aqueous protolytic equilibrium [InCl(H2O)5]²⁺ ⇄ [InCl(OH)(H2O)4]⁺ + H⁺; ωB97M-V/C-PCM//B3LYP-D4 with no outer waters and a literature proton hydration energy (remark: the same calculation in ωB97M-V/SMD missed its lab check); acidity constant pK_a at 25 °C -5.0
the aqueous equilibrium [BF(OH)2] + H2O ⇌ [BF(OH)3]⁻ + H⁺; PBE0-D3(BJ)/SMD//B3LYP-D4 with no outer waters and a literature proton hydration energy (remark: the same calculation in ωB97M-V/SMD missed its lab check; the method's mean absolute error on like measurements is 4.1 log units); acidity constant pK_a at 25 °C 7.6
reaction [WO2(C6H6O7)(OH)]⁻(aq) ⇌ [WO2(C6H5O7)(OH)]²⁻(aq) + H⁺(aq), ligand, in any protonation state: citrate; r2SCAN-D4/SMD//B3LYP-D4 with 12 explicit outer waters (remark: the same calculation in ωB97M-V/SMD missed its lab check; the method's mean absolute error on like measurements is 2.6 log units); acidity constant pK_a at 25 °C 3.9
reaction [MoF(OH)3(H2O)2](aq) ⇌ [MoF(OH)4(H2O)]⁻(aq) + H⁺(aq); ωB97M-V/C-PCM//B3LYP-D4 with no outer waters and a literature proton hydration energy (remark: the same calculation in ωB97M-V/SMD missed its lab check); acidity constant pK_a at 25 °C 5.7
aqueous-phase reaction C2H3N3 = C2H2N3⁻ + H⁺, ligand, in any protonation state: 1,2,3-triazole; ωB97M-V/C-PCM//B3LYP-D4 with no outer waters and a literature proton hydration energy (remark: the same calculation in ωB97M-V/SMD missed its lab check); acidity constant pK_a at 25 °C 11.6
loss of H⁺ and H2O from [Ag(C2H3N3)(H2O)2]⁺ to give [Ag(C2H2N3)(H2O)] in water, ligand, in any protonation state: 1,2,4-triazole; ωB97M-V/SMD//B3LYP-D4 with 12 explicit outer waters (remark: this method missed its lab check; the method's mean absolute error on like measurements is 1.6 log units); acidity constant pK_a at 25 °C 5.4; ΔG°_rxn(25 °C) 31.0 kJ mol⁻¹
loss of H⁺ and H2O from [Ga(OH)2(H2O)4]⁺ to give [Ga(OH)3(H2O)2] in water; ωB97M-V/C-PCM//B3LYP-D4 with no outer waters and a literature proton hydration energy (remark: the same calculation in ωB97M-V/SMD missed its lab check); acidity constant pK_a at 25 °C -1.2
reaction [FeF3(H2O)3](aq) ⇌ [FeF3(OH)(H2O)2]⁻(aq) + H⁺(aq); r2SCAN-D4/SMD//B3LYP-D4 with 12 explicit outer waters (remark: the same calculation in ωB97M-V/SMD missed its lab check; the method's mean absolute error on like measurements is 2.6 log units); acidity constant pK_a at 25 °C 3.4
aqueous protolytic equilibrium [Al(HO2)(H2O)5]²⁺ ⇄ [Al(HO2)(OH)(H2O)4]⁺ + H⁺, ligand, in any protonation state: peroxide; ωB97M-V/C-PCM//B3LYP-D4 with no outer waters and a literature proton hydration energy (remark: the same calculation in ωB97M-V/SMD missed its lab check); acidity constant pK_a at 25 °C -4.4
the aqueous equilibrium [Ce(C2H4NO2)(H2O)7]²⁺ ⇌ [Ce(C2H4NO2)(OH)(H2O)5]⁺ + H2O + H⁺, ligand, in any protonation state: glycinate; PBE0-D3(BJ)/SMD//B3LYP-D4 with no outer waters and a literature proton hydration energy (remark: the same calculation in ωB97M-V/SMD missed its lab check; the method's mean absolute error on like measurements is 4.1 log units); acidity constant pK_a at 25 °C 7.9
reaction [ScCl(H2O)7]²⁺ ⇌ [ScCl(OH)(H2O)4]⁺ + 2 H2O + H⁺ in aqueous solution; LC-ωPBE-D3(BJ)/SMD//B3LYP-D4 with no outer waters and a literature proton hydration energy (remark: the same calculation in ωB97M-V/SMD missed its lab check; the method's mean absolute error on like measurements is 4.1 log units); acidity constant pK_a at 25 °C -3.9
acid dissociation equilibrium [Ga(C2H3N3)(H2O)5]³⁺ ⇌ [Ga(C2H3N3)(OH)(H2O)4]²⁺ + H⁺ in water, ligand, in any protonation state: 1,2,4-triazole; PBE0-D3(BJ)/SMD//B3LYP-D4 with no outer waters and a literature proton hydration energy (remark: the same calculation in ωB97M-V/SMD missed its lab check; the method's mean absolute error on like measurements is 4.1 log units); acidity constant pK_a at 25 °C -1.6
reaction [NbOCl2(OH)2(H2O)]⁻(aq) ⇌ [NbOCl2(OH)3]²⁻(aq) + H⁺(aq); PBE0-D3(BJ)/SMD//B3LYP-D4 with no outer waters and a literature proton hydration energy (remark: the same calculation in ωB97M-V/SMD missed its lab check; the method's mean absolute error on like measurements is 4.1 log units); acidity constant pK_a at 25 °C 8.1
ionization equilibrium [WO(OH)2(H2O)3]⁺ ⇌ H⁺ + [WO(OH)3(H2O)2] in aqueous media; LC-ωPBE-D3(BJ)/SMD//B3LYP-D4 with no outer waters and a literature proton hydration energy (remark: the same calculation in ωB97M-V/SMD missed its lab check; the method's mean absolute error on like measurements is 4.1 log units); acidity constant pK_a at 25 °C 0.4
reaction [SbCl(OH)5]⁻(aq) ⇌ [SbOCl(OH)4]²⁻(aq) + H⁺(aq); ωB97M-V/C-PCM//B3LYP-D4 with no outer waters and a literature proton hydration energy (remark: the same calculation in ωB97M-V/SMD missed its lab check); acidity constant pK_a at 25 °C 23.3
H⁺ dissociation from C6H6N3⁺ (the conjugate acid of C6H5N3) in aqueous medium, ligand, in any protonation state: benzotriazole; PBE0-D3(BJ)/SMD//B3LYP-D4 with 12 explicit outer waters (remark: the method's mean absolute error on like measurements is 1.6 log units); acidity constant pK_a at 25 °C -0.1
the aqueous equilibrium [SiF2(OH)2(H2O)] ⇌ [SiF2(OH)3]⁻ + H⁺; ωB97M-V/SMD//B3LYP-D4 with 12 explicit outer waters (remark: this method missed its lab check; the method's mean absolute error on like measurements is 1.6 log units); acidity constant pK_a at 25 °C 2.1; ΔG°_rxn(25 °C) 11.8 kJ mol⁻¹
aqueous equilibrium HBr ⇌ Br⁻ + H⁺; ωB97M-V/C-PCM//B3LYP-D4 with no outer waters and a literature proton hydration energy (remark: the same calculation in ωB97M-V/SMD missed its lab check); acidity constant pK_a at 25 °C -9.6
reaction [SeO2(OH)2](aq) ⇌ [SeO3(OH)]⁻(aq) + H⁺(aq); ωB97M-V/SMD//B3LYP-D4 with no outer waters and a literature proton hydration energy (remark: this method missed its lab check; the method's mean absolute error on like measurements is 4.1 log units); acidity constant pK_a at 25 °C -7.0; ΔG°_rxn(25 °C) -39.9 kJ mol⁻¹
the aqueous equilibrium [MoO2(H3SiO4)(OH)(H2O)2] ⇌ [MoO3(H3SiO4)]⁻ + 2 H2O + H⁺, ligand, in any protonation state: silicate; ωB97M-V/SMD//B3LYP-D4 with no outer waters and a literature proton hydration energy (remark: this method missed its lab check; the method's mean absolute error on like measurements is 4.1 log units); acidity constant pK_a at 25 °C -4.1; ΔG°_rxn(25 °C) -23.2 kJ mol⁻¹
the aqueous equilibrium C4H16N3³⁺ ⇌ C4H15N3²⁺ + H⁺, ligand, in any protonation state: diethylenetriamine; r2SCAN-D4/SMD//B3LYP-D4 with no outer waters and a literature proton hydration energy (remark: the same calculation in ωB97M-V/SMD missed its lab check; the method's mean absolute error on like measurements is 3.4 log units); acidity constant pK_a at 25 °C 1.9
reaction [Cu(C5H7O2)(H2O)](aq) ⇌ [Cu(C5H7O2)(OH)]⁻(aq) + H⁺(aq), ligand, in any protonation state: acetylacetonate; ωB97M-V/SMD//B3LYP-D4 with 12 explicit outer waters (remark: this method missed its lab check; the method's mean absolute error on like measurements is 1.6 log units); acidity constant pK_a at 25 °C 10.0; ΔG°_rxn(25 °C) 57.3 kJ mol⁻¹
the aqueous equilibrium [Sn(C3H4N2)(H2O)3]²⁺ ⇌ [Sn(C3H4N2)(OH)(H2O)]⁺ + H2O + H⁺, ligand, in any protonation state: imidazole; PBE0-D3(BJ)/SMD//B3LYP-D4 with 12 explicit outer waters (remark: the same calculation in ωB97M-V/SMD missed its lab check; the method's mean absolute error on like measurements is 2.2 log units); acidity constant pK_a at 25 °C -1.2
solution-phase equilibrium [Ga(C3H3O4)(H2O)5]²⁺ ⇌ [Ga(C3H2O4)(H2O)4]⁺ + H⁺ + H2O (solvent: water), ligand, in any protonation state: malonate; PBE0-D3(BJ)/SMD//B3LYP-D4 with 12 explicit outer waters (remark: the same calculation in ωB97M-V/SMD missed its lab check; the method's mean absolute error on like measurements is 2.2 log units); acidity constant pK_a at 25 °C -4.5